Calculated properties

Ca3AlSn2 [Pnma] by r²SCAN → average QTAIM atomic volume of Ca 16.6 Å3, average QTAIM atomic volume of Al 24.2 Å3, average QTAIM atomic volume of Sn 52.1 Å3
Ba1 Cu1 Mg1 Sn2 [I-4m2, tetragonal] by r²SCAN → density of states at the Fermi energy including spin-orbit interaction 0.27 per eV per atom
Bi1 F6 Na1 [R-3, rhombohedral] by r²SCAN → elastic constant C11 20.2 GPa, elastic constant C12 -0.1 GPa, elastic constant C13 11.0 GPa, elastic constant C33 28.2 GPa, elastic constant C44 17.8 GPa, elastic constant C14 -8.2 GPa
F6 Se1 Sr1 [Fm-3m, cubic] by r²SCAN → average partial charge on strontium by Bader partitioning 1.77 e, average partial charge on selenium by Bader partitioning 2.41 e, average partial charge on fluorine by Bader partitioning -0.70 e
Ag2 Ca1 F6 Ni1 [Pmmn, orthorhombic] by r²SCAN+U → CBM effective mass 0.55 mₑ
Ca2 Rh2 Sn1 [C2/c, monoclinic] by r²SCAN → elastic constant C46 4.3 GPa
As2 Rh5 Sr1 [Immm, orthorhombic] by r²SCAN → ρλ along the worst axis 20.8 ×10⁻¹⁶ Ω m²
Cr1 Mn2 S1 Se3 [Cm, monoclinic] by r²SCAN → N_3d(E_F) of Mn in states/(eV·Mn atom) 0.28, N_3d(E_F) of Cr in states/(eV·Cr atom) 0.088, N_4p(E_F) of Se in states/(eV·Se atom) 0.27, N_3p(E_F) of S in states/(eV·S atom) 0.21
Ag2 Ge4 Pd2 Sr3 [Immm, orthorhombic] by r²SCAN → bare conduction-electron plasma energy E_p 3.85 eV, minimum principal-axis bare plasma energy ħω_p,min 2.11 eV, lowest-energy plasmon 12.40 eV, −ε_1/ε_2 at 633 nm 0.43, solar absorptance of an opaque sample 46 %, daylight transmission at 10 nm thickness 45 %
Pd4Cu3In2 [C2/m] by r²SCAN → Pd 4d PDOS per atom integrated over occupied states 9.4, DOS-weighted average of E − E_F over occupied Pd 4d states -2.98 eV, Cu 3d PDOS per atom integrated over occupied states 9.8, DOS-weighted average of E − E_F over occupied Cu 3d states -2.56 eV, In 5s PDOS per atom integrated over occupied states 1.2, DOS-weighted average of E − E_F over occupied In 5s states -6.37 eV
Sn2TaNbSe4 [P-6m2] by r²SCAN → imaginary part of the dielectric constant due to interband transitions at 0.5 eV 41, imaginary part of the dielectric constant due to interband transitions at 0.75 eV 13, imaginary part of the dielectric constant due to interband transitions at 1 eV 12, imaginary part of the dielectric constant due to interband transitions at 1.25 eV 9.3, imaginary part of the dielectric constant due to interband transitions at 1.5 eV 12, imaginary part of the dielectric constant due to interband transitions at 2 eV 10
C12 Rh5 Tb8 [C2/m, monoclinic] by r²SCAN → elastic constant C46 9.3 GPa
Ag4 Au8 In1 [Pmm2, orthorhombic] by r²SCAN → bare conduction-electron plasma energy E_p 6.63 eV, minimum principal-axis bare plasma energy ħω_p,min 5.62 eV, −ε_1/ε_2 at 633 nm 2.9, solar absorptance of an opaque sample 20 %, daylight transmission at 10 nm thickness 49 %, bandwidth of hyperbolic dispersion 0.00 eV
Mg6PtIn [R-3m] by r²SCAN → N_5d(E_F) of Pt in states/(eV·Pt atom) 0.13, N_5s(E_F) of In in states/(eV·In atom) 0.070, N_5p(E_F) of In in states/(eV·In atom) 0.39
Ir1 Sb2 Sc6 [P-62m, hexagonal] by r²SCAN → absorption cross section per particle volume (C_abs/V) for a small sphere immersed in water, 400 to 700 nm 15 μm²/μm³, absorption cross section per particle volume (C_abs/V) for a small sphere immersed in water, 700 to 1350 nm 6.4 μm²/μm³
Pt2 Rh1 Ta3 [P4/mmm, tetragonal] by r²SCAN → average QTAIM atomic volume of Ta 13.6 Å3, average QTAIM atomic volume of Rh 17.1 Å3, average QTAIM atomic volume of Pt 19.0 Å3
Er5 Tl3 [I4/mcm, tetragonal] by r²SCAN → density of states at the Fermi energy including spin-orbit interaction 0.44 per eV per atom
Hg1 Te2 Zn1 [Pmn21, orthorhombic] by r²SCAN+rVV10 → modulus of rigidity 17.6 GPa, E-modulus 46.9 GPa, Poisson's ratio σ 0.33, ρ_calc 6.93 g cm⁻³, K 46.6 GPa, elastic anisotropy (universal index) 0.33
Ti5Ir4Zn [P4/mmm] by r²SCAN → N_3d(E_F) of Ti in states/(eV·Ti atom) 1.20, N_5d(E_F) of Ir in states/(eV·Ir atom) 0.70, N_3d(E_F) of Zn in states/(eV·Zn atom) 0.019
As1 Eu4 Se3 [I4/mmm, tetragonal] by r²SCAN+rVV10 → wavelength of the dip in reflectivity 690 nm, reflectance at the dip 20 %
Cl4 Cu1 Na1 [P21/c, monoclinic] by r²SCAN+rVV10 → net magnetization 0.00 μ_B/atom
Cr3 Pt1 [Pm-3n, cubic] by r²SCAN + spin-orbit coupling → magnetocrystalline anisotropy constant 9.15 MJ/m³, magneto-crystalline anisotropy energy E_MCA 1.1 meV per magnetic atom
Ba2Co(AsO4)2 [P-1] by r²SCAN+U → energy above hull (E_hull) 37 meV atom⁻¹, ρ_calc 4.74 g cm⁻³
Ag1 Cl2 F2 K2 [Cmce, orthorhombic] by r²SCAN shifted to the HSE06 gap → refractive index n along [100] at λ = 589 nm 2.03, n (E ∥ b, λ = 589 nm) 2.52, index of refraction for c-polarized light (589 nm) 2.56